ZrNbCr₄ intermetallic [F-43m] by DFT-r2SCAN (remark: metallic, and in good metals electrons carry most of the heat) => bulk/shear modulus ratio 3.00, longitudinal sound velocity vL 6.43 km/s, vt 3.09 km/s, average sound velocity 3.47 km/s, Debye characteristic temperature 425 K, minimum lattice thermal conductivity κ_min 1.2 W m⁻¹ K⁻¹
lithium uranium tin selenide (Li₂USn₃Se₆) [C2/m] by r²SCAN+rVV10 shifted to the HSE06 gap => theoretical excess of the optical onset over the energy gap 0.28 eV, E_onset (direct absorption, α = 10/μm) 2.28 eV, direct absorption coefficient at 589 nm 1.9 per μm, ideal PCE at 0.5 μm absorber thickness (direct transitions only) 23.5 %
Ca3Cu2Al9 [Immm] by DFT-r2SCAN => DOS at the Fermi level 0.32 per eV per atom
sodium barium lead chloride (Na₂BaPbCl₆) [R3] by DFT-HSE06 => theoretical band gap 5.19 eV